* MnCo4Ni4, (100) thin film, about 11 Å thick (on the ordered crystal's own axes), with Pd for the outermost Ni: HSE06 vacuum work function 4.11 eV
* YPt2Si(1 0 0) surface (space group Pnma), 3.6 Å film: PBEsol vacuum work function 4.11 eV
* Ru3Pt5(1 1 0) surface (space group P4/mmm), 5.8 Å film: HSE06 vacuum work function 5.25 eV
* TiCuSb(0 0 1) surface (space group I4/mmm), 13.4 Å film: HSE06 vacuum work function 3.67 eV
* Ti2CoCu(1 1 0) surface (space group Fm-3m), 8.4 Å film: r2SCAN vacuum work function 4.15 eV
* U2Fe2Sn(1 0 0) surface (space group P4/mbm), 10.8 Å film: HISS vacuum work function 3.49 eV
* Ni5GaSe2 (space group I4/mmm), two-dimensional structure, 1 layer: optB86b-vdW vacuum work function 4.91 eV
* Mn2CoSn(1 1 0) surface (space group F-43m), 4.2 Å film: r2SCAN vacuum work function 4.30 eV
* U2CrN3(0 1 0) surface (space group Immm), 3.7 Å film: LDA vacuum work function 2.96 eV
* Fe2Co(1 1 0) surface (space group I4/mmm), 9.9 Å film: HSE12s (remark: doubtful: the cells may be in different spin or electronic states, so their differences needn't come from the stated change) vacuum work function 4.46 eV
* CaMg2Cu2(0 1 0) surface (space group C2/m), 8.1 Å film: rev-vdW-DF2 vacuum work function 3.51 eV
* CaSc2In3 (space group P4/mmm), (110) surface, 10.1 Å film: PBEsol vacuum work function 3.63 eV
* MAX-phase V2GaC(10-10) surface, 12.6 Å film: MS1 vacuum work function 3.89 eV
* In2AlN2P(0 1 0) surface (space group Imm2), 5.0 Å film: mBEEF vacuum work function 4.18 eV
* CoIn2(0 1 0) surface (space group Fddd), 9.4 Å film: WC vacuum work function 4.00 eV
* MnFe3(1 0 0) surface (space group I4/mmm), 6.9 Å film: r2SCAN (remark: doubtful) vacuum work function 4.50 eV
* LaAu4(0 0 1) surface (space group I4/mmm), 4.8 Å film: HISS (remark: doubtful) vacuum work function 4.03 eV
* Ni3Ge(1 0 0) surface (space group I4/mmm), 9.0 Å film: rev-vdW-DF2 vacuum work function 4.98 eV
* Pd4Te(0 0 1) surface (space group P-42_1c), 5.7 Å film: r2SCAN vacuum work function 4.70 eV
* CaCl2-type platinum dioxide(1 0 0) surface, 13.4 Å film: mTASK vacuum work function 6.52 eV
* LaPt4Zn2Al(10-10) surface (space group R-3m), 4.9 Å film: HSE06 vacuum work function 3.69 eV
* Sc5CN4(0 0 1) surface (space group I4/m), 6.7 Å film: HSE06 vacuum work function 4.29 eV
* EuHg (space group Pm-3m), (110) surface, 13.4 Å film: PBEsol vacuum work function 3.04 eV
* niobium, (001) thin film, about 14 Å thick, with Ti for the outermost Nb: PBEsol vacuum work function 4.12 eV
* Au2SnBi (space group Pmmn), (100) surface, 8.8 Å film: HSE06 vacuum work function 4.32 eV
* LaZn3Al(1 0 0) surface (space group I4mm), 6.5 Å film: r2SCAN vacuum work function 3.59 eV
* Sc2SbTe (space group P4/mmm), (110) surface, 8.7 Å film: BEEF-vdW vacuum work function 3.73 eV
* CaZn2Al2(1 0 0) surface (space group I4/mmm), 8.2 Å film: HISS vacuum work function 3.96 eV
* Y5Ru4Ni(1 1 0) surface (space group P4/mmm), 9.5 Å film: PBEsol vacuum work function 3.60 eV
* ordered HfS1.5Se0.5, P dopant on a Se site (P_Se) in a sheet, 1 in 6: MS0 (remark: doubtful) vacuum work function 6.53 eV
* Rb2PdSe2(1 0 0) surface (space group Immm), 5.7 Å film: LDA (remark: doubtful) vacuum work function 3.02 eV
* Au2SiTe4(1 0 1) surface (space group I-42m), 15.6 Å film: r2SCAN vacuum work function 5.11 eV